Task: estimate the r²SCAN+rVV10 result for Ge2SeBr2 (Cm).
Answer: volumetric mass density 4.77 g/cc, E_hull (compound itself excluded from the hull) 50 meV/atom and cohesive energy 3.14 eV per atom

As measured, BiI3 (R-3) has a density of 5.78 g/cm³ (hexagonal, 298 K) and a cohesive energy of 1.62 eV per atom (heats of formation).
Q: What does r²SCAN give for rhombohedral bismuth iodide?
A: The volumetric mass density is 5.27 g/cc, the E_hull (compound itself excluded from the hull) is -130 meV/atom and the cohesive energy is 2.05 eV per atom.

When As2Se3 (amorphous) is measured, the density is 4.62 g/cm³ (290 K). When As2Se3 (phase not stated) is measured, the cohesive energy is 2.93 eV per atom (heats of formation).
Task: estimate the r²SCAN+rVV10 result for arsenic(III) selenide (C2).
Answer: volumetric mass density 4.82 g/cc and cohesive energy 2.97 eV per atom

Task: estimate the r²SCAN result for ScAgF6 (P21/c).
Answer: volumetric mass density 3.75 g/cc, E_hull (compound itself excluded from the hull) 19 meV/atom and cohesive energy 4.21 eV per atom

Q: What does r²SCAN give for Th4NbMoC4 (Cm)?
A: The volumetric mass density is 10.17 g/cc, the cohesive energy is 6.96 eV per atom and the DOS at EF is 0.617 per eV per atom.

Q: What does r²SCAN+rVV10 give for ThLaN2I (I4mm)?
A: The volumetric mass density is 7.31 g/cc, the E_hull (compound itself excluded from the hull) is -56 meV/atom and the cohesive energy is 6.25 eV per atom.

In the lab, Sn2Tl2S3 (monoclinic) shows a density of 6.54 g/cm³.
Q: What does r²SCAN+rVV10 give for Sn2Tl2S3 (C2/c)?
A: The volumetric mass density is 6.44 g/cc, the E_hull (compound itself excluded from the hull) is -9 meV/atom and the cohesive energy is 3.47 eV per atom.

When HgPd (potarite, P4/mmm) is measured, the density is 14.88 g/cm³ (measured on natural mineral).
Q: What does r²SCAN give for HgPd (Pm-3m)?
A: The volumetric mass density is 14.55 g/cc, the E_hull (compound itself excluded from the hull) is 13 meV/atom, the cohesive energy is 2.49 eV per atom and the DOS at EF is 0.36 per eV per atom.